2H-SnS₂, +0.75% biaxial strain in the (0001) plane by PBE+D3(BJ) => lattice strain Δd/d_0 of the (0001) planes -0.710 %
hexagonal close-packed Y, +0.5% biaxial strain in the (0001) plane by GGA-PBEsol => lattice strain Δd/d_0 of the (0001) planes -0.293 %